Simulation summary

Compound & Space group & Theory & Result \\
\hline
LiMn3Br8 & R-3m & r2SCAN+U+rVV10 & n(Mn 3d) per atom summed over filled states 5.2; E$_{F}$-referenced center of mass of the occupied Mn 3d partial DOS -3.57 eV; n(Br 4p) per atom summed over filled states 5.5; E$_{F}$-referenced center of mass of the occupied Br 4p partial DOS -2.23 eV \\
CuCsO$_{2}$ & Cmcm & DFT-r2SCAN & VB1–VB2 splitting 0.00 eV \\
Cr$_{2}$InFeO$_{8}$ & C2/m & r2SCAN+U & calculated E$_{gap}$ 0.06 eV \\
Cu$_{3}$Mg$_{9}$Sr & C2/m & DFT-r2SCAN & n(Cu 3d) per atom summed over filled states 9.9; E$_{F}$-referenced center of mass of the occupied Cu 3d partial DOS -3.00 eV \\
Cu$_{3}$RhSr$_{2}$ & Fmmm & DFT-r2SCAN & DOS at E$_{F}$ 0.41 per eV per atom \\
PtTiHf$_{2}$N & P4/mmm & DFT-r2SCAN & imaginary part of the interband dielectric function at 0.5 eV 35; imaginary part of the interband dielectric function at 0.75 eV 22; imaginary part of the interband dielectric function at 1 eV 26; imaginary part of the interband dielectric function at 1.25 eV 24; imaginary part of the interband dielectric function at 1.5 eV 22; imaginary part of the interband dielectric function at 2 eV 17 \\
ZnRuLa & P-62m & DFT-r2SCAN & volume 20.0 Å3/atom \\
Zr4PtGa3 & Pmm2 & DFT-r2SCAN & NN Ga–Ga separation 2.54 angstrom; shortest Pt–Ga distance 2.65 angstrom; shortest Zr–Pt distance 2.74 angstrom; shortest Zr–Ga distance 2.79 angstrom \\